Computed values

thermal ALD of TiSi2 on Si/Ti-terminated C54-TiSi2(131) (axes a < b < c) from Ti(CH3)2Cp2, then SiH4, doses: 10 Pa for 2 s then 100 Pa for 10 s, with 5 s purges by a mean-field microkinetic model on rev-vdW-DF2 (worse than guessing on published processes) (remark: this model missed its lab check; the model has no sink for the precursor's carbon, so any that stays limits growth; saturation is unsure, as dense layers rebuild the surface; no growth of TiSi2, with solid SiC favoured; that may be false, as this functional puts deposition too far uphill) => net GPC (Si, 100 °C) 0.00 atoms/nm², net GPC (Ti, 100 °C) 0.00 atoms/nm², net GPC (Si, 400 °C) 0.00 atoms/nm², net GPC (Ti, 400 °C) 0.00 atoms/nm²
thermal ALD of TiSi on Si-terminated TiSi(210) (axes b < c < a) from TiCpCl3, then SiH3CH3, doses: 10 Pa for 2 s then 100 Pa for 10 s, with 5 s purges by a mean-field microkinetic model on rev-vdW-DF2 (worse than guessing on published processes) (remark: this model missed its lab check; the model has no sink for the precursor's carbon, so any that stays limits growth; some by-products' volatility is assumed; no growth of TiSi, with solid C favoured; that may be false, as this functional puts deposition too far uphill) => net GPC (Si, 100 °C) 0.00 atoms/nm², net GPC (Ti, 100 °C) 0.00 atoms/nm²